DFT results

PBEsol gives a neutral vacant Na site (Va_Na) (16-fold site) in Na2AuSn3 intermetallic [#194] (24-atom cell, from the pure elements) a formation energy of 1.16 eV.
MS-B86bl gives a neutral Ge-on-Sn antisite in SnGe6Si [R3] (32-atom cell, from the pure elements) (remark: doubtful: it includes the strain energy of another functional's geometry) a formation energy of -0.07 eV.
r2SCAN predicts that a neutral vacant N site (Va_N) in Ti6CN2O3 [#2] (36-atom cell, from the pure elements) has a formation energy of 4.05 eV.
r2SCAN predicts that a neutral vacant S site (Va_S) in Sc4SeS3 [#221] (32-atom cell, from the pure elements) (remark: doubtful) has a formation energy of 4.21 eV.
r2SCAN predicts that a neutral vacant Ga site (Va_Ga) (next to 4 As) in Ga4As3Sb [#25] (32-atom cell, from the pure elements) has a formation energy of 3.55 eV.
r2SCAN predicts that a neutral Ga vacancy (site 1 of 3) in Y2IrNi3Ga4 [P-4m2] (30-atom cell, from the pure elements) (remark: doubtful: it includes the strain energy of another functional's geometry) has a formation energy of 1.64 eV.
LDA gives a neutral Ag-on-Al antisite in La3AgAl3Ge2 [P31m] (27-atom cell, from the pure elements) (remark: doubtful: it includes the strain energy of another functional's geometry) a formation energy of 0.10 eV.
r2SCAN+SOC gives a neutral Ga-on-Ti antisite (Ga_Ti) in Ti3Ga intermetallic [#223] (32-atom cell, Ga-rich) a formation energy of -0.48 eV.